According to PBEsol, the Ti_i defect in baddeleyite-type hafnium oxide (in the lowest form on its migration path) (remark: a rival form or path lies close; not checked against measurements) has a min eig(Pij), elastic dipole tensor, q = +4, EF − E_VBM = 0 (positive for expansion) of 2.5 eV, an elastic dipole tensor, middle principal component, q = +4, EF at VBM, positive if the defect expands the lattice of 13.7 eV and a highest elastic dipole principal value for the defect with charge +4, Fermi level at the top of the valence band (expansion positive) of 27.4 eV.
According to RPBE, the V_Co–Sn_Co pair in hcp cobalt (in the lowest form on its migration path) (remark: a rival form or path lies close; this method missed its lab check) has a minimum principal component of the elastic dipole tensor (positive = expansive) of 3.4 eV, an intermediate eigenvalue of the elastic dipole tensor (positive for lattice expansion) of 8.9 eV and a largest principal value of the elastic dipole tensor (positive for lattice expansion) of 8.9 eV.
At the r²SCAN level, the P_In defect in indium phosphide (InP) (in its lowest form at each charge) shows a lowest principal elastic dipole moment at charge 0 (positive sign: defect expands the lattice) of -8.0 eV, a median of the three elastic dipole tensor eigenvalues for the defect with charge 0 (positive when the crystal tends to expand) of -8.0 eV and an elastic dipole tensor, max. principal value (q = 0, > 0 for expansion) of 1.3 eV.
At the HSE06 level, the F_C defect in 4H-silicon carbide (in its lowest form at each charge) (remark: not checked against measurements) shows a min eig(Pij), elastic dipole tensor, q = +1, EF − E_VBM = 0 (positive for expansion) of -4.3 eV, an elastic dipole tensor, middle principal component, q = +1, EF at VBM, positive if the defect expands the lattice of 5.6 eV and a highest elastic dipole principal value for the defect with charge +1, Fermi level at the top of the valence band (expansion positive) of 17.9 eV.
At the DD-r2SCAN level, the Zr_Al defect in corundum (alumina) (in its lowest form at each charge) (remark: the supercell may bias an open shell's anisotropy; not checked against measurements) shows a min eig(Pij), elastic dipole tensor, q = -1, EF − E_VBM = 0 (positive for expansion) of 15.3 eV, an elastic dipole tensor, middle principal component, q = -1, EF at VBM, positive if the defect expands the lattice of 30.5 eV and a highest elastic dipole principal value for the defect with charge -1, Fermi level at the top of the valence band (expansion positive) of 30.5 eV.
At the HSE06 level, the H_i–Si_C pair in cubic carbon (C) [Fd-3m] (in its lowest form at each charge) shows a min eig(Pij), elastic dipole tensor, q = +1, EF − E_VBM = 0 (positive for expansion) of 30.9 eV, an elastic dipole tensor, middle principal component, q = +1, EF at VBM, positive if the defect expands the lattice of 31.5 eV and a highest elastic dipole principal value for the defect with charge +1, Fermi level at the top of the valence band (expansion positive) of 49.4 eV.
At the DD-r2SCAN level, the Al_Si–Al_Si pair in silicon (Si) (in its lowest form at each charge) (remark: the pair may not be bound) shows a min eig(Pij), elastic dipole tensor, q = -2, EF − E_VBM = 0 (positive for expansion) of 6.5 eV, an elastic dipole tensor, middle principal component, q = -2, EF at VBM, positive if the defect expands the lattice of 6.8 eV and a highest elastic dipole principal value for the defect with charge -2, Fermi level at the top of the valence band (expansion positive) of 6.8 eV.
At the DD-r2SCAN level, the Sb_Zr defect in m-zirconia (in its lowest form at each charge) (remark: not checked against measurements) shows a min eig(Pij), elastic dipole tensor, q = -1, EF − E_VBM = 0 (positive for expansion) of 10.8 eV, an elastic dipole tensor, middle principal component, q = -1, EF at VBM, positive if the defect expands the lattice of 11.8 eV and a highest elastic dipole principal value for the defect with charge -1, Fermi level at the top of the valence band (expansion positive) of 16.7 eV.
At the DD-r2SCAN level, the Li_Mg defect in magnesium oxide (MgO) (in its lowest form at each charge) (remark: the supercell may bias an open shell's anisotropy; not checked against measurements) shows a lowest principal elastic dipole moment at charge 0 (positive sign: defect expands the lattice) of 0.6 eV, a median of the three elastic dipole tensor eigenvalues for the defect with charge 0 (positive when the crystal tends to expand) of 0.6 eV and an elastic dipole tensor, max. principal value (q = 0, > 0 for expansion) of 1.6 eV.
According to DD-r2SCAN, the H_i–V_In pair in monoclinic IGZO (InGaZnO4) [P2/m] (with its cations ordered, in its lowest form at each charge) (remark: the supercell may bias an open shell's anisotropy; not checked against measurements) has a min eig(Pij), elastic dipole tensor, q = -1, EF − E_VBM = 0 (positive for expansion) of -2.3 eV, an elastic dipole tensor, middle principal component, q = -1, EF at VBM, positive if the defect expands the lattice of 2.6 eV and a highest elastic dipole principal value for the defect with charge -1, Fermi level at the top of the valence band (expansion positive) of 3.1 eV.
At the r²SCAN level, the Sb_Si defect in alpha-quartz silica (in its lowest form at each charge) (remark: not checked against measurements) shows a min eig(Pij), elastic dipole tensor, q = -1, EF − E_VBM = 0 (positive for expansion) of 0.6 eV, an elastic dipole tensor, middle principal component, q = -1, EF at VBM, positive if the defect expands the lattice of 2.9 eV and a highest elastic dipole principal value for the defect with charge -1, Fermi level at the top of the valence band (expansion positive) of 18.8 eV.
According to HSE06, the V_O–C_O pair in monoclinic gallium oxide (in its lowest form at each charge) (remark: not checked against measurements) has a min eig(Pij), elastic dipole tensor, q = +2, EF − E_VBM = 0 (positive for expansion) of -1.0 eV, an elastic dipole tensor, middle principal component, q = +2, EF at VBM, positive if the defect expands the lattice of 10.0 eV and a highest elastic dipole principal value for the defect with charge +2, Fermi level at the top of the valence band (expansion positive) of 15.0 eV.